DFT results

Formula & Space group & System & Theory & Result \\
\hline
cadmium zinc oxide (CdZn$_{5}$O$_{6}$) & Cm & -4.5% biaxial strain in the (010) plane, other dimensions held & PBE & average nearest-neighbor distance 1.955 Å; minimum first-shell distance around O 1.919 Å; maximum first-shell bond length around oxygen 2.143 Å \\
titanium palladium silicide (Ti$_{2}$PdSi$_{3}$) & C222 & on the lattice of Ti2GeSi3 & PBE & average nearest-neighbor distance 2.544 Å; average nearest-neighbor distance at the 10-coordinate Pd site 2.722 Å \\
BiSb3Se2Te4 & - & sheet, -0.5% biaxial strain in its plane & PBE & average nearest-neighbor distance 2.999 Å; thickness t measured between outermost atomic centres 7.207 Å; minimum first-shell distance around Se 3.021 Å; maximum first-shell bond length around selenium 3.107 Å \\
cadmium mercury magnesium selenide (CdHgMg$_{2}$Se$_{4}$) & Pmm2 & +4.5% shear strain between [010] and [100] & PBE & average nearest-neighbor distance 2.623 Å; minimum first-shell distance around Cd 2.680 Å; maximum first-shell bond length around cadmium 2.680 Å \\
PbGe2SiO8 & Cmm2 & on the lattice of WGe2SiO8 & PBEsol & average nearest-neighbor distance 1.837 Å; average nearest-neighbor distance at the 6-coordinate Pb site 2.085 Å \\
Ir$_{3}$Cu$_{5}$ intermetallic & Cmm2 & on the lattice of Ir3Co5 & PBEsol & average nearest-neighbor distance 2.495 Å; average nearest-neighbor distance at the 12-coordinate Cu site 2.558 Å \\
HgCdS2 & P3m1 & on the lattice of HgZnS2 & PBEsol & average nearest-neighbor distance 2.426 Å; average nearest-neighbor distance at the 4-coordinate Cd site 2.424 Å \\
strontium tin oxide (SrSnO$_{3}$) & I4/mcm & on the lattice of SrRuO3 & PBEsol & average nearest-neighbor distance 2.083 Å; average nearest-neighbor distance at the 6-coordinate Sn site 1.990 Å \\